First-principles data

## chalcopyrite silver indium selenide in I-42d
r²SCAN results
formation energy from the elements: -0.53 eV/atom
experimental value: formation enthalpy -241.8 kJ/mol